Simulation summary

r2SCAN run on LiY₂Ti₂O₅S₂ (#71) finished: √⟨u²⟩ per Cartesian component for Li at 0 K = 0.096 Å, √⟨u²⟩ per Cartesian component for Y at 0 K = 0.038 Å, √⟨u²⟩ per Cartesian component for Ti at 0 K = 0.038 Å, √⟨u²⟩ per Cartesian component for O at 0 K = 0.057 Å, √⟨u²⟩ per Cartesian component for S at 0 K = 0.049 Å
r2SCAN+rVV10 run on ZnN₄H₈Cl₂ (#12) finished: √⟨u²⟩ per Cartesian component for Zn at 0 K = 0.052 Å, √⟨u²⟩ per Cartesian component for N at 0 K = 0.066 Å, √⟨u²⟩ per Cartesian component for H at 0 K = 0.137 Å, √⟨u²⟩ per Cartesian component for Cl at 0 K = 0.062 Å
r2SCAN run on BaMg₂O₃ (#71) finished: √⟨u²⟩ per Cartesian component for Ba at 0 K = 0.037 Å, √⟨u²⟩ per Cartesian component for Mg at 0 K = 0.048 Å, √⟨u²⟩ per Cartesian component for O at 0 K = 0.057 Å
r2SCAN run on Bi12SiO20 (I23) finished: √⟨u²⟩ per Cartesian component for Bi at 0 K = 0.034 Å, √⟨u²⟩ per Cartesian component for Si at 0 K = 0.046 Å, √⟨u²⟩ per Cartesian component for O at 0 K = 0.063 Å
r2SCAN run on Sr3Al3NbSi2O14 (P321) finished: √⟨u²⟩ per Cartesian component for Sr at 0 K = 0.040 Å, √⟨u²⟩ per Cartesian component for Al at 0 K = 0.044 Å, √⟨u²⟩ per Cartesian component for Nb at 0 K = 0.033 Å, √⟨u²⟩ per Cartesian component for Si at 0 K = 0.042 Å, √⟨u²⟩ per Cartesian component for O at 0 K = 0.058 Å
r2SCAN run on Rb₄Ca₃H₁₀ (#139) finished: √⟨u²⟩ per Cartesian component for Rb at 0 K = 0.057 Å, √⟨u²⟩ per Cartesian component for Ca at 0 K = 0.054 Å, √⟨u²⟩ per Cartesian component for H at 0 K = 0.174 Å
r2SCAN+rVV10 run on SrMn2Sb2 (P-3m1) finished: √⟨u²⟩ per Cartesian component for Sr at 0 K = 0.045 Å, √⟨u²⟩ per Cartesian component for Mn at 0 K = 0.050 Å, √⟨u²⟩ per Cartesian component for Sb at 0 K = 0.039 Å
r2SCAN+U run on ZnNi₂F₆ (#136) finished: √⟨u²⟩ per Cartesian component for Zn at 0 K = 0.041 Å, √⟨u²⟩ per Cartesian component for Ni at 0 K = 0.040 Å, √⟨u²⟩ per Cartesian component for F at 0 K = 0.061 Å
r2SCAN+rVV10 run on NbSe₂Cl₂ (#2) finished: √⟨u²⟩ per Cartesian component for Nb at 0 K = 0.035 Å, √⟨u²⟩ per Cartesian component for Se at 0 K = 0.044 Å, √⟨u²⟩ per Cartesian component for Cl at 0 K = 0.054 Å
r2SCAN+U run on TaVO₄ (#13) finished: √⟨u²⟩ per Cartesian component for Ta at 0 K = 0.027 Å, √⟨u²⟩ per Cartesian component for V at 0 K = 0.037 Å, √⟨u²⟩ per Cartesian component for O at 0 K = 0.052 Å
r2SCAN run on AgScS₂ (#164) finished: √⟨u²⟩ per Cartesian component for Ag at 0 K = 0.059 Å, √⟨u²⟩ per Cartesian component for Sc at 0 K = 0.047 Å, √⟨u²⟩ per Cartesian component for S at 0 K = 0.052 Å
r2SCAN run on Cs₃(HSeO₄)(SeO₄) (#11) finished: √⟨u²⟩ per Cartesian component for Cs at 0 K = 0.049 Å, √⟨u²⟩ per Cartesian component for H at 0 K = 0.127 Å, √⟨u²⟩ per Cartesian component for Se at 0 K = 0.045 Å, √⟨u²⟩ per Cartesian component for O at 0 K = 0.075 Å